Simulation summary

HSE run on Hf3TiBi2P2 (P3m1) finished: elastic constant C33 = 204.6 GPa, elastic constant C44 = 107.1 GPa, Poisson's ratio (Hill average) = 0.254
GGA-PBEsol run on Cs₂NaAs (P6₃/mmc) (remark: doubtful: it relaxed to a cell whose proportions differ from the given one's by over 8%) finished: elastic constant C33 = 10.09 GPa, elastic constant C44 = 10.15 GPa, highest zone-centre vibration of the computed cell = 145.5 cm⁻¹, Poisson's ratio (Hill average) = 0.245, longitudinal speed of sound in a polycrystal = 2.330 km/s, transverse speed of sound in a polycrystal = 1.354 km/s
GGA-PBEsol run on Y₃AgZn₂ (P4/mmm) finished: elastic constant C33 = 100.4 GPa, elastic constant C44 = 41.88 GPa, Poisson's ratio (Hill average) = 0.291, longitudinal speed of sound in a polycrystal = 4.249 km/s, transverse speed of sound in a polycrystal = 2.308 km/s, elastic Debye temperature = 273.1 K
GGA-PBEsol run on Sc₄RhInGa₂ (R-3m) finished: elastic constant C33 = 179.4 GPa, elastic constant C44 = 29.54 GPa, Poisson's ratio (Hill average) = 0.337, longitudinal speed of sound in a polycrystal = 4.816 km/s, transverse speed of sound in a polycrystal = 2.388 km/s, elastic Debye temperature = 301.2 K
r²SCAN run on Mo₂Mn₃Co (R-3m) finished: elastic constant C33 = 493.1 GPa, elastic constant C44 = 125.9 GPa, Poisson's ratio (Hill average) = 0.299, longitudinal speed of sound in a polycrystal = 7.138 km/s, transverse speed of sound in a polycrystal = 3.819 km/s, elastic Debye temperature = 554.5 K
GGA-PBEsol run on HfZrAsP (P-3m1) finished: elastic constant C33 = 246.5 GPa, elastic constant C44 = 134.4 GPa, Poisson's ratio (Hill average) = 0.259, longitudinal speed of sound in a polycrystal = 5.479 km/s, transverse speed of sound in a polycrystal = 3.125 km/s, elastic Debye temperature = 390.5 K
HSE run on SrAlSi₂ (P-3m1) finished: elastic constant C33 = 89.79 GPa, elastic constant C44 = 40.88 GPa, Poisson's ratio (Hill average) = 0.217
GGA-PBEsol run on Sc3Cu4Si2 (P-62m) finished: elastic constant C33 = 184.6 GPa, elastic constant C44 = 91.22 GPa, Poisson's ratio (Hill average) = 0.265, longitudinal speed of sound in a polycrystal = 6.233 km/s, transverse speed of sound in a polycrystal = 3.525 km/s, elastic Debye temperature = 472.6 K